Calculated properties

- La/F co-substituted polar orthorhombic ZrO$_2$, La at 12.5% of the cation sublattice and F at 6.25% of the anion sublattice, stress-free, single Zr$_{28}$La$_4$O$_{60}$F$_4$ special quasirandom structure, collective polarization reversal through the Pbcm intermediate with oxygen crossing the cation planes: r2SCAN (remark: not checked against measurements) polarization switching barrier 140.1 meV per formula unit, energy of the switched state relative to the initial state, with the dopant sites unchanged 15.1 meV per formula unit, spontaneous polarization P$_s$ (half the switched charge along c) 67.4 μC cm⁻²
- amorphous In-Zn-O with In:Zn = 1:3, Zn atom (bonded to 4 O at 1.88 to 2.12 Å), pristine structure from quench run 3: r2SCAN with semicore states (remark: such values missed their lab check; a learned potential made the glass) electric quadrupole interaction constant C_Q(⁶⁷Zn) 36.5 MHz
- V_O in a-In-Ga-Zn-O (In:Ga:Zn = 2:1:1), 171-atom supercell, sample 3, E$_F$ at the CBM, referenced to ½O$_2$: HSE06 (remark: a learned potential made the glass; not checked against measurements) defect formation energy at the lowest-energy site, q = +2 1.74 eV, defect formation energy at the lowest-energy site, q = 0 2.40 eV
- amorphous InGaZnO4 of low density (5.53 g/cm³), O atom (neighbours Ga at 1.84 Å (which has 4 O), In at 2.09 Å (5 O), In at 2.10 Å (4 O)), defect-free, quenched sample 3, 1 eV broadening, energy scale calibrated to ZnO's measured peak: LAK with a full core hole on r2SCAN geometries (remark: such values missed their lab check; a learned potential made the glass) O K-edge absorption threshold (taken at a cross-section of 0.25 Mb) 532.13 eV, E$_{centroid}$ (O K-edge XAS, 528–548 eV) 538.14 eV, E$_{peak}$ of the O K-edge absorption (single peak) 535.7 eV
- amorphous In-Ga-O with In:Ga = 1:2, Ga atom (bonded to 5 O at 1.84 to 2.27 Å), pristine structure from quench run 1: LAK on r2SCAN geometries (remark: such values missed their lab check; a learned potential made the glass) ⁷¹Ga quadrupolar coupling constant C_Q 16.1 MHz
- Be–Y pair (neutral atoms, isolated), lowest-energy state found, separate α and β spatial orbitals: scalar-relativistic PBE0 (remark: unlike r2SCAN's) net number of unpaired electrons at 1.8 Å 3
- Cr3Si-type OsMo$_3$, r²SCAN geometry: r2SCAN + Boltzmann transport with a constant mean free path (remark: this method missed its lab check; the mean Hall coefficient's sign depends on the scattering that is assumed; the bands' parts of the mean Hall coefficient nearly cancel, so unequal scattering could change even its sign) ordinary low-field Hall coefficient R$_H$ at 295 K (negative for electrons) 0.062 ×10⁻¹⁰ m³/C
- amorphous indium gallium zinc oxide with an atomic ratio of In:Ga:Zn = 2:1:3, Zn atom (bonded to 3 O; to 4 O without the defect; 2.41 Å from the defect) at an O vacancy holding one H (charge +1; as H on metal; the missing O was bonded to 1 In, 1 Ga and 2 Zn; nearest metals Ga at 1.8 Å, Zn at 2.0 Å, Zn at 2.4 Å, In at 2.6 Å and Zn at 3.5 Å): r2SCAN (remark: not checked against measurements; a learned potential made the glass; without the cell's charged background, about 0.2 eV higher per unit of positive charge; with the core hole its sign may differ) ΔE$_B$(Zn 1s, initial state) with respect to the pristine-film Zn average 0.78 eV, initial-state contribution to the Zn 1s binding energy shift, referenced to the same atom with no defect present 0.81 eV
- CrB-type niobium monoboride, (101) surface orientation, in-plane transport direction orthogonal to [10$\bar{1}$], no grain boundaries, purely diffuse surface scattering: r2SCAN + a Boltzmann size-effect model (remark: not checked against measurements; its bulk resistivity comes from a calculation that missed its lab check) thin-film resistivity at 295 K and 5 nm thickness 19.5 μΩ·cm, thin-film resistivity at 295 K and 10 nm thickness 14.4 μΩ·cm, thin-film resistivity at 295 K and 20 nm thickness 11.5 μΩ·cm
- surface reaction H$_2$O(ads) + O(ads) → 2 OH(ads) on Al-terminated Al$_3$Ta(110): RPBE//rev-vdW-DF2 (remark: not checked against measurements) reaction energy for separately adsorbed reactants and products -0.88 eV
- gaseous Co(tmeda)Cl2, 10 Pa in 100 Pa of N2, tmeda: tetramethylethylenediamine: unimolecular rate theory on r2SCAN-D4//PBE0-D3(BJ) (remark: the same calculation in ωB97M-V missed its lab check on main-group rates) upper-limit log10 k$_{tot}$ (k$_{tot}$ in s⁻¹), single-step unimolecular dissociation, all channels, 100 °C -10.5, upper-limit log10 k$_{tot}$ (k$_{tot}$ in s⁻¹), single-step unimolecular dissociation, all channels, 200 °C -4.4, upper-limit log10 k$_{tot}$ (k$_{tot}$ in s⁻¹), single-step unimolecular dissociation, all channels, 300 °C -0.4, upper-limit log10 k$_{tot}$ (k$_{tot}$ in s⁻¹), single-step unimolecular dissociation, all channels, 400 °C 2.4, temperature giving an upper bound of 0.01 s⁻¹ on the total first-order rate constant for one-step unimolecular decomposition 255 °C
- bare NiAl(110), reaction [C6H6N]* + Hf(NMe2)4 → NMe2* + [C6H6N]Hf(NMe2)3 (Hf(NMe2)4 = tetrakis(dimethylamido)hafnium) at a full inhibitor layer of aniline (bound by aniline → C6H6N* + ½ H2; 4.3 per nm²), 0.92 nm² cell: r2SCAN+rVV10 (remark: not checked against measurements; an inhibitor lifts off the surface, over an unknown barrier; from a constrained structure, not a true saddle; its electronic state is in doubt) ΔE$_{TS}$ (vs. separated reactants) 3.79 eV, activation barrier relative to the adsorbed state 4.56 eV